DFT results

[DFT (r2SCAN)] IrCoNiAl [F4̄3m]: net magnetic moment μ = 0.7 μB/atom
[DFT (LDA)] Al₅Co₃ [Im3̄m]: net magnetic moment μ = 0.0 μB/atom
[DFT-PBEsol] FeAl [Pm-3m]: net magnetic moment μ = 0.3 μB/atom
[DFT-PBE] La₂TiGaO₆ [P4/mmm], at p = 20 GPa: net magnetic moment μ = 0.1 μB/atom